Crystal & System & Theory & Remark & Result \\
\hline
bare Ru(0001) & reaction SiH2(NEt2)2 → C8H21N2Si* + H* (by C-H scission; SiH2(NEt2)2 = bis(diethylamino)silane) at a full inhibitor layer of butanethiol (bound by BuSH → C4H9S* + ½ H2; 5.7 per nm²), 1.57 nm² cell & optB88-vdW//r²SCAN+rVV10 & not checked against measurements; the inhibitors move aside, over an unknown barrier & reaction energy from the separated reactants to the adsorbed products 2.07 eV \\
amorphous SiO2 with 4.1×10¹⁴ OH/cm² & reaction O-H* + AlH3(NMe3) → O-AlH2(NMe3)* + H2 (AlH3(NMe3) = trihydrido(trimethylamine)aluminium), 1.45 nm² cell & optB88-vdW//r²SCAN+rVV10 & not checked against measurements; one patch of a glass that a learned potential made; the slab has a lower form & reaction energy from the separated reactants to the adsorbed products -2.55 eV; reaction energy including product desorption, relative to the separated reactants -2.45 eV; desorption energy E_des of the gas-phase product 0.10 eV \\
amorphous HfO2 with 6.7×10¹⁴ OH/cm² & reaction HfCl4 → HfCl3* + Cl* at a full inhibitor layer of 1-hexyne (bound by BuCCH + OH* → C6H9* + H2O; 5.0 per nm²), less one molecule per cell,, 1.19 nm² cell & rev-vdW-DF2//r²SCAN+rVV10 & not checked against measurements; one patch of a glass that a learned potential made & reaction energy from the separated reactants to the adsorbed products -1.06 eV \\
bare Cu(111) & reaction Ta(NtBu)(NMe2)3 → Ta(NtBu)(NMe2)2* + NMe2* (Ta(NtBu)(NMe2)3 = (tert-butylimido)tris(dimethylamido)tantalum), 1.48 nm² cell & optB88-vdW//r²SCAN+rVV10 & not checked against measurements & ΔE_rxn (separated reactants → adsorbed products, surface annealed) -1.50 eV \\
amorphous MoO3 with 4.1 OH per nm² (a model of molybdenum's native oxide) & reaction Ru(tmm)(CO)3 → Ru(tmm)(CO)2* + CO (Ru(tmm)(CO)3 = tricarbonyl(trimethylenemethane)ruthenium) at a full inhibitor layer of ethanol (bound by EtOH + OH* → C2H5O* + H2O; 3.4 per nm²), 1.46 nm² cell & rev-vdW-DF2//r²SCAN+rVV10 & not checked against measurements; a structure isn't fully relaxed; one patch of a glass that a learned potential made & reaction energy from the separated reactants to the adsorbed products 0.61 eV; reaction energy including product desorption, relative to the separated reactants 0.77 eV \\
W (110), bare & reaction CoCp2 → C10H9Co* + H* (by C-H scission; CoCp2 = bis(cyclopentadienyl)cobalt), 1.13 nm² cell & r²SCAN+rVV10 & not checked against measurements & reaction energy from the separated reactants to the adsorbed products -4.76 eV \\
clean (100) surface of TiN & reaction [C2H5S2]* + Ru(tmm)(CO)3 → [C2H5S2]Ru(tmm)(CO)2* + CO (Ru(tmm)(CO)3 = tricarbonyl(trimethylenemethane)ruthenium) at a full inhibitor layer of 1,2-ethanedithiol (bound by ethanedithiol → C2H5S2* + ½ H2; 3.4 per nm²), 1.78 nm² cell & r²SCAN+rVV10 & not checked against measurements; the reference layer relaxed to a lower form & reaction energy from the separated reactants to the adsorbed products 0.49 eV; reaction energy including product desorption, relative to the separated reactants 0.59 eV \\
bare Mo(110) & reaction Mo(CO)6 → Mo(CO)5* + CO* at a full inhibitor layer of 3-hexyne (bound by hexyne → C6H9* + ½ H2; 3.3 per nm²), less one molecule per cell,, 1.54 nm² cell & rev-vdW-DF2//r²SCAN+rVV10 & not checked against measurements; other bonds change too; the inhibitors move aside, over an unknown barrier & reaction energy from the separated reactants to the adsorbed products -3.06 eV \\
β-Si3N4(0001) terminated with 6.0 Cl/nm² and 6.0 NH/nm² & reaction Cl* + Hf(NMe2)4 → NMe2* + HfCl(NMe2)3 (Hf(NMe2)4 = tetrakis(dimethylamido)hafnium), 1.50 nm² cell & ωB97M-V//r²SCAN+rVV10 & not checked against measurements & reaction energy from the separated reactants to the adsorbed products -1.58 eV; reaction energy including product desorption, relative to the separated reactants -0.94 eV; desorption energy E_des of the gas-phase product 0.64 eV \\
hydrogen-passivated Si0.5Ge0.5(100)-(2×1) surface with a single H on every dimer atom & reaction Ge-H* + PH2(tBu) → Ge-PH2* + isobutane (PH2(tBu) = (tert-butyl)phosphine), 1.22 nm² cell & optB88-vdW//r²SCAN+rVV10 & not checked against measurements; one random arrangement of the alloy & reaction energy from the separated reactants to the adsorbed products -1.11 eV; reaction energy including product desorption, relative to the separated reactants -0.84 eV; desorption energy E_des of the gas-phase product 0.27 eV \\
Si(100)-(2×1), with one H on each dimer atom & reaction Si-H* + Ru(tmm)(CO)3 → Si-Ru(CO)3(tmm·H)* (Ru(tmm)(CO)3 = tricarbonyl(trimethylenemethane)ruthenium), 1.18 nm² cell & rev-vdW-DF2//r²SCAN+rVV10 & not checked against measurements & ΔE_rxn (separated reactants → adsorbed products, surface annealed) -1.38 eV \\
wurtzite CoO(0001) with 5.7 bridging OH per nm² (a model of cobalt's native oxide), carrying the product of Ru(EtCp)2 → C14H17Ru* + H* (by C-H scission, and then H2O leaves to the gas, taking the surface's OH with it) & reaction Ru(EtCp)(C7H8)* + H2 → RuH(C7H8)* + EtCpH, 1.40 nm² cell & HSE06-D3(BJ)//r²SCAN+rVV10 & not checked against measurements; the precursor's own reaction is doubtful & reaction energy from the separated reactants to the adsorbed products 1.42 eV; reaction energy including product desorption, relative to the separated reactants, with the surface annealed 1.89 eV \\